Simulation summary

the reaction CH3CH2I* → CH3CHI* + H* on Mo(110) precovered with 2.9 (CH3)3CN per nm², 1.75 nm² cell / rev-vdW-DF2 (remark: not checked against measurements) / energy of reaction with all species adsorbed separately: 1.43 eV
alpha-Al₂O₃, magnesium-gallium pair (Mg(Al)–Ga(Al)), charge +2, spin 3/2, about C1 symmetry, nucleus: Al with 6 O at 1.83 to 2.00 Å, 2.0 Å from the atom with the most spin / HSE (remark: the isotropic part lacks core polarization) / isotropic component of the aluminum-27 hyperfine interaction: -13.3 MHz / b(²⁷Al) = (A∥ − A_iso)/2: -0.04 MHz